- Nb3Ru2Ir (Cmmm, no. 65): DFT (r2SCAN) states at the Fermi level 1.12 per eV per atom
- CrNi2Ir2 (Immm, no. 71): DFT (r2SCAN) largest spin moment within a sphere 2.20 μB